otherwise hydrogen-covered (0001) face of 4H-SiC with bilayer steps, reaction NH3(g) → NH2* + H* (dissociative adsorption) at two neighbouring atoms of a step's edge (bare C and bare C), 2.62 nm² cell | transition-state theory on HSE06-D3(BJ)//r2SCAN+rVV10 (remark: r2SCAN+rVV10 missed its lab check on barriers; a spin crossing wasn't calculated) | log10 of the rate of crossing the barrier in s⁻¹ (from the gas at 1 Torr, per free site, 1600 °C): 4.6